crystal; space group; system; method; result
monoclinic O9Ru3Sr; P21/m; (001) facet, terminated by half a plane of O, with Ru2O2 beneath and, on the other side, terminated by half a plane of O, with 2 O and Ru2O beneath; r2SCAN; "surface energy γ̄ (mean of top and bottom surfaces) 0.84 J/m²; average of the principal surface stresses (mean of both faces, tension positive) -1.1 N/m"
α″-Fe8N; -; (001) facet, terminated by half a plane of Fe, with Fe beneath; r2SCAN; specific surface energy 2.4 J/m²